Computed values

When amorphous In64Sn24Ga12 oxide is calculated with r²SCAN+rVV10 (remark: a learned potential made the glass; this method failed its lab check; its conductivities tend to be low), the κAF at 300 K is 0.787 W/m·K and the thermal diffusivity α at 300 K is 0.317 mm²/s. We ran r²SCAN+rVV10 on melt-quenched amorphous TaAlHfSiOx (Ta:Al:Hf:Si = 44:36:13:7) (remark: a learned potential made the glass; this method failed its lab check; its conductivities tend to be low) and found that its κAF at 300 K is 0.715 W/m·K and its thermal diffusivity α at 300 K is 0.324 mm²/s. We ran r²SCAN+rVV10 on amorphous In87W13 oxide (remark: a learned potential made the glass; this method failed its lab check; its conductivities tend to be low) and found that its κAF at 300 K is 0.745 W/m·K and its thermal diffusivity α at 300 K is 0.304 mm²/s. When melt-quenched amorphous HfLaSiTiOx (Hf:La:Si:Ti = 36:26:26:12) is calculated with r²SCAN+rVV10 (remark: a learned potential made the glass; this method failed its lab check; its conductivities tend to be low), the κAF at 300 K is 0.675 W/m·K and the thermal diffusivity α at 300 K is 0.301 mm²/s. When amorphous Sb25Ge7Se68 is calculated with r²SCAN+rVV10 (remark: a learned potential made the glass; this method failed its lab check; its conductivities tend to be low), the κAF at 300 K is 0.149 W/m·K and the thermal diffusivity α at 300 K is 0.114 mm²/s. We ran r²SCAN+rVV10 on amorphous B56Si22H14O8 at 1.694 g/cm³ (remark: a learned potential made the glass; this method failed its lab check; its conductivities tend to be low) and found that its κAF at 300 K is 0.504 W/m·K and its thermal diffusivity α at 300 K is 0.296 mm²/s. When melt-quenched amorphous titanium hafnium oxide (Hf/(Ti+Hf) = 0.39) is calculated with r²SCAN+rVV10 (remark: a learned potential made the glass; this method failed its lab check; its conductivities tend to be low), the κAF at 300 K is 0.967 W/m·K and the thermal diffusivity α at 300 K is 0.367 mm²/s. When melt-quenched amorphous TaLaOx (Ta:La = 65:35) is calculated with r²SCAN+rVV10 (remark: a learned potential made the glass; this method failed its lab check; its conductivities tend to be low), the κAF at 300 K is 0.636 W/m·K and the thermal diffusivity α at 300 K is 0.294 mm²/s.